With r²SCAN, we obtain for a slab model of the (10-10) surface of Fe3Ga intermetallic (about 13 Å thick, with Ti for the outermost Fe) (remark: doubtful) a net magnetization of 1.53 μB/atom. Calculations on TiV2NbO8 (titanium vanadium niobium oxide) (space group Pm, no. 6) with GGA-PBEsol yield a net magnetization of 0.24 μB/atom. Calculations on Ni2Pd2Pt4Fe2CoMn (space group Pm, no. 6) with r²SCAN yield a net magnetization of 1.32 μB/atom. Calculations on the (10-11) surface of Nb7Fe6 (space group R-3m) (12.6 Å film) with r²SCAN yield a net magnetization of 1.06 μB/atom. Calculations on a (101) slab of V2Mn3Al intermetallic (space group P4/mmm, no. 123) (8.2 Å film) with SOGGA (remark: doubtful) yield a net magnetization of 0.65 μB/atom. Calculations on a (110) slab of TaRuCoGa intermetallic (space group F-43m, no. 216) (4.3 Å film) with r²SCAN yield a net magnetization of 0.08 μB/atom. Calculations on Ti4VFe5 intermetallic (space group P4/mmm, no. 123) with GGA-PBEsol yield a net magnetization of 0.05 μB/atom. Calculations on a slab model of the (110) surface of Ir2Co intermetallic (about 9 Å thick ({100} on the underlying cubic axes)) with GGA-PBEsol yield a net magnetization of 0.35 μB/atom. With HSE, we obtain for a (010) film of Cs4RuO4 (about 13 Å thick (on the ordered crystal's own axes)) a net magnetization of 0.22 μB/atom. Calculations on a (11-20) slab of Fe5Co intermetallic (space group P-3m1, no. 164) (4.0 Å film) with vdW-DF2 yield a net magnetization of 2.40 μB/atom. With r²SCAN+D3(BJ), we obtain for a (100) slab of VAlO3 (vanadium aluminum oxide) (space group P21/m, no. 11) (19.6 Å film) (remark: not the ground state) a net magnetization of 0.40 μB/atom. Calculations on a (10-10) slab of Fe5Sn intermetallic (space group P-3m1, no. 164) (3.5 Å film) with DFT-LDA yield a net magnetization of 2.28 μB/atom.